DFT results

VNiP [F-43m], (110) surface, d_slab = 7.6 Å by GGA-PBE -> density of states within about 0.2 eV of the Fermi level 1.036 states/eV per atom, spin polarisation near the Fermi level 52.22 %, largest spin moment on one atom 2.096 μB
ordered Ge0.25Si0.75O2 [Cmmm] by SevenNet-l3i5 (machine-learned potential) -> volume 8 Å³/atom
Na8CdSb3 [Cm], near configuration by GGA-PBE -> calculated widest gap near the Fermi level 0.444 eV, calculated gap between filled and empty levels 0.444 eV
YLuTaNbO8 [P2] by r²SCAN -> energy of formation -3.5 eV/atom